Computed values

hexagonal tantalum diboride [P6/mmm], Pd at an interstitial site (Pd<sub>i</sub>); RPBE on r2SCAN geometries (remark: not checked against measurements; it pushes an atom of B off its site); E<sub>sol</sub>(Pd) vs. bulk Pd 6.35 eV
hexagonal niobium disilicide [P6<sub>2</sub>22], Fe dopant on a Nb site (Fe<sub>Nb</sub>), chemical potentials bounded by the elemental phases or spontaneous vacancy formation, competing compounds not considered; RPBE on r2SCAN geometries (remark: not checked against measurements); Fe impurity formation energy in the Nb-rich limit, referenced to bulk Fe 1.87 eV; Fe impurity formation energy in the Si-rich limit, referenced to bulk Fe 0.29 eV
Ag interstitial in a-LaAlO<sub>3</sub>, charge 0 e, most stable site in each amorphous cell, cell-averaged; HSE06 on r2SCAN geometries (remark: not checked against measurements; a learned potential made the glass); solution energy relative to a free silver atom 0.33 eV
cubic AlMo<sub>3</sub> [Pm-3n], Na dopant on a Mo site (Na<sub>Mo</sub>), chemical potentials bounded by the elemental phases or spontaneous vacancy formation, competing compounds not considered; optB86b-vdW on r2SCAN geometries (remark: not checked against measurements); Na impurity formation energy in the Mo-rich limit, referenced to bulk Na 3.74 eV; Na impurity formation energy in the Al-rich limit, referenced to bulk Na 3.43 eV
RhSi [Pnma], S trapped at a vacancy of Si, S next to 6 Rh and 2 Si, including the vacancy's formation, S taken from S2 gas, removed Si referred to the pure element; r2SCAN+rVV10 on rescaled r2SCAN geometries (remark: not checked against measurements); energy of solution ΔE<sub>sol</sub> (ZPE not included) 0.58 eV; solution energy including r2SCAN zero-point energy 0.61 eV
cubic nickel [Fm-3m], S bound to a monovacancy, ferromagnetic, S with 12 Ni neighbors, vacancy formation included, S referenced to gas-phase S<sub>2</sub>; RPBE (remark: not checked against measurements); energy of solution ΔE<sub>sol</sub> (ZPE not included) 0.16 eV; dissolution energy including zero-point vibrational energy 0.16 eV
hexagonal AlTi<sub>2</sub>N [P6<sub>3</sub>/mmc], Hf dopant on an Al site (Hf<sub>Al</sub>); r2SCAN meta-GGA (remark: not checked against measurements); heat of solution of hafnium (references: bulk Hf and bulk Al) 1.15 eV
PtAl2 [Fm-3m], Rh on Pt's site, rich limits set by the pure elements or spontaneous vacancies, ignoring other compounds; PBEsol on r2SCAN geometries (remark: not checked against measurements); Rh impurity formation energy in the Pt-rich limit, referenced to bulk Rh 0.73 eV; Rh impurity formation energy in the Al-rich limit, referenced to bulk Rh -1.87 eV
amorphous phase of Y<sub>2</sub>Si<sub>2</sub>O<sub>7</sub>, one Ar atom, most stable site in a single supercell, center 2.48 Å from the nearest unperturbed host atom, shortest guest–host distance d(Ar–O) = 2.78 Å; r2SCAN+rVV10 (remark: not checked against measurements; a learned potential made the glass); energy of solution from the gas phase (negative if energetically favourable) 0.45 eV; vibrational zero-point contribution to the solution energy E<sub>sol</sub> 0.03 eV
tetragonal molybdenum disilicide [I4/mmm], Rh dopant on a Si site (Rh<sub>Si</sub>), chemical potentials bounded by the elemental phases or spontaneous vacancy formation, competing compounds not considered; RPBE on r2SCAN geometries (remark: not checked against measurements; may not be converged with the cell's size); Rh impurity formation energy in the Mo-rich limit, referenced to bulk Rh 1.70 eV; Rh impurity formation energy in the Si-rich limit, referenced to bulk Rh 2.39 eV
cubic AlIr [Pm-3m], Ru dopant on an Ir site (Ru<sub>Ir</sub>); optB86b-vdW on r2SCAN geometries (remark: not checked against measurements); heat of solution of ruthenium (references: bulk Ru and bulk Ir) -0.25 eV
hexagonal palladium silicide [P-62m], Mo at an interstitial site (Mo<sub>i</sub>); optB86b-vdW on r2SCAN geometries (remark: not checked against measurements; a lower, disordered structure isn't counted; it pushes an atom of Pd off its site); E<sub>sol</sub>(Mo) vs. bulk Mo 2.27 eV
Mo interstitial in a-Zn<sub>2</sub>SiO<sub>4</sub>, +4 charge state, Fermi level at the middle of the gap, averaged over supercells using the most stable site in each; r2SCAN meta-GGA (remark: not checked against measurements; a learned potential made the glass); E<sub>sol</sub> vs. bulk Mo 0.28 eV
hexagonal Ta<sub>5</sub>N<sub>6</sub> [P6<sub>3</sub>/mcm], H at an interstitial site (H<sub>i</sub>), lowest-energy site, H coordinated by 1 N, host N pushed off lattice sites, relative to H<sub>2</sub> gas; PBEsol on rescaled r2SCAN geometries (remark: not checked against measurements; the real crystal is probably full of vacancies, unlike this ideal one); energy of solution ΔE<sub>sol</sub> (ZPE not included) 0.67 eV; solution energy including r2SCAN zero-point energy 0.88 eV
Bi interstitial in a-Ru<sub>72</sub>B<sub>28</sub>, atom relaxed after insertion at the largest voids, unweighted mean over sites; r2SCAN meta-GGA (remark: not checked against measurements; a learned potential made the glass); E<sub>sol</sub> vs. bulk Bi 2.54 eV
an extra W atom in fluorosilicate glass (SiOF) with 7% F, charge 0, mean over cells' lowest sites; PBEsol on r2SCAN geometries (remark: not checked against measurements; the glass is a bond-switching model; this method may prefer other sites); E<sub>sol</sub> vs. bulk W 6.39 eV; solution energy relative to a free tungsten atom -2.75 eV
hexagonal niobium nitride [P-6m2], Y dopant on a Nb site (Y<sub>Nb</sub>), chemical potentials bounded by the elemental phases or spontaneous vacancy formation, competing compounds not considered; optB86b-vdW on r2SCAN geometries (remark: not checked against measurements); Y impurity formation energy in the Nb-rich limit, referenced to bulk Y 1.12 eV; Y impurity formation energy in the N-rich limit, referenced to bulk Y -1.56 eV
Ti interstitial in a-Ir<sub>45</sub>Ta<sub>55</sub>, atom relaxed after insertion at the largest voids, unweighted mean over sites; PBEsol on r2SCAN geometries (remark: not checked against measurements; a learned potential made the glass); E<sub>sol</sub> vs. bulk Ti -0.30 eV; solution energy at the saddle point of the lowest-barrier hop, relative to bulk Ti 1.13 eV
Re interstitial in a-Ru<sub>70</sub>Ta<sub>30</sub>, atom relaxed after insertion at the largest voids, unweighted mean over sites; PBEsol on r2SCAN geometries (remark: not checked against measurements; a learned potential made the glass); E<sub>sol</sub> vs. bulk Re 0.23 eV; solution energy at the saddle point of the lowest-barrier hop, relative to bulk Re 1.89 eV
orthorhombic zirconium disilicide [Cmcm], Ge dopant on a Si site (Ge<sub>Si</sub>), lowest of the nonequivalent sites, elemental-reference or zero-vacancy-energy bounds for the rich limits, equilibrium with other compounds disregarded; optB86b-vdW on r2SCAN geometries (remark: not checked against measurements); Ge impurity formation energy in the Zr-rich limit, referenced to bulk Ge -0.94 eV; Ge impurity formation energy in the Si-rich limit, referenced to bulk Ge 0.06 eV
hexagonal tungsten carbide [P-6m2], Cd dopant on a C site (Cd<sub>C</sub>), chemical potentials bounded by the elemental phases or spontaneous vacancy formation, competing compounds not considered; r2SCAN meta-GGA (remark: not checked against measurements); Cd impurity formation energy in the W-rich limit, referenced to bulk Cd 10.92 eV; Cd impurity formation energy in the C-rich limit, referenced to bulk Cd 11.38 eV
amorphous phase of MgSiO<sub>3</sub>, one Ar atom, most stable site in a single supercell, center 2.69 Å from the nearest unperturbed host atom, shortest guest–host distance d(Ar–O) = 2.82 Å; PBE0-D3(BJ) on r2SCAN+rVV10 geometries (remark: not checked against measurements; a learned potential made the glass); energy of solution from the gas phase (negative if energetically favourable) -0.01 eV
cubic ruthenium monosilicide [Pm-3m], Co dopant on a Ru site (Co<sub>Ru</sub>); r2SCAN meta-GGA (remark: not checked against measurements; a structure wasn't relaxed in its final electronic state); heat of solution of cobalt (references: bulk Co and bulk Ru) 1.13 eV
cubic AlSc [Pm-3m], Ru dopant on an Al site (Ru<sub>Al</sub>); optB86b-vdW on r2SCAN geometries (remark: not checked against measurements); heat of solution of ruthenium (references: bulk Ru and bulk Al) -0.61 eV